HSE06 (partly with r2SCAN force constants) + T-matrix and Boltzmann transport gives Ir on Ga's site in beta-Ga2O3 [C2/m] (octahedral Ga site, neutral, 1e20 defects/cm³) (remark: the same calculation in r2SCAN missed its lab check; the longest shear waves are probably too slow) a mean phonon-defect scattering rate from the mass change alone (1 THz) of 0.29 ns⁻¹.

HSE06 (partly with r2SCAN force constants) + T-matrix and Boltzmann transport predicts that Ni on Si's site in diamond cubic Si [Fd-3m] (charge -1, 1 unpaired electron, no free-carrier scattering, 1e20 defects/cm³) (remark: the same calculation in r2SCAN missed its lab check on dopants that give free carriers; leaves out scattering by the defect's spin or reorientation; rough, as its electronic state depends on the k-points) has a mean phonon-defect scattering rate from the mass change alone (1 THz) of 0.033 ns⁻¹, a mean phonon-defect scattering rate from the mass change alone (1.5 THz) of 0.19 ns⁻¹, a mean phonon-defect scattering rate from the mass change alone (2 THz) of 0.75 ns⁻¹, a mean phonon-defect scattering rate from the mass change alone (3 THz) of 11 ns⁻¹, a mean phonon-defect scattering rate from the mass change alone (4 THz) of 50 ns⁻¹ and a mean phonon-defect scattering rate from the mass change alone (6 THz) of 26 ns⁻¹.

PBEsol (partly with r2SCAN force constants) + T-matrix and Boltzmann transport predicts that Li$_\text{Ga}$ in gallium mononitride (neutral, 2 unpaired electrons, 1e20 defects/cm³) (remark: the same calculation in r2SCAN missed its lab check; leaves out scattering by the defect's spin or reorientation; the change in the bonds probably reaches beyond the atoms calculated; from a small supercell, whose images affect the defect strongly; sensitive to a small gap between the defect's levels) has a mean phonon-defect scattering rate from the mass change alone (1 THz) of 0.037 ns⁻¹, a mean phonon-defect scattering rate from the mass change alone (1.5 THz) of 0.18 ns⁻¹, a mean phonon-defect scattering rate from the mass change alone (2 THz) of 0.54 ns⁻¹, a mean phonon-defect scattering rate from the mass change alone (3 THz) of 2.5 ns⁻¹, a mean phonon-defect scattering rate from the mass change alone (4 THz) of 7.9 ns⁻¹ and a mean phonon-defect scattering rate from the mass change alone (6 THz) of 47 ns⁻¹.

HSE06 (partly with r2SCAN force constants) + T-matrix and Boltzmann transport gives Y on B's site in cubic BAs [F-43m] (charge +2, Y relaxed off the site, no free-carrier scattering, 1e20 defects/cm³) (remark: the same calculation in r2SCAN missed its lab check on dopants that give free carriers; rough, as its electronic state depends on the k-points; the force constants are rough) a mean phonon-defect scattering rate from the mass change alone (1.5 THz) of 0.28 ns⁻¹, a mean phonon-defect scattering rate from the mass change alone (2 THz) of 1.0 ns⁻¹, a mean phonon-defect scattering rate from the mass change alone (3 THz) of 11 ns⁻¹, a mean phonon-defect scattering rate from the mass change alone (4 THz) of 76 ns⁻¹, a mean phonon-defect scattering rate from the mass change alone (6 THz) of 30 ns⁻¹ and a mean phonon-defect scattering rate from the mass change alone (8 THz) of 25 ns⁻¹.

r2SCAN + T-matrix and Boltzmann transport predicts that Cr$_\text{Ga}$ in IGZO [R3m, rhombohedral] (ordered model, charge +1, 2 unpaired electrons, no free-carrier scattering, 1e20 defects/cm³) (remark: this method missed its lab check on dopants that give free carriers; leaves out scattering by the defect's spin or reorientation; the real, disordered material conducts heat much less well) has a mean phonon-defect scattering rate from the mass change alone (1.5 THz) of 0.035 ns⁻¹.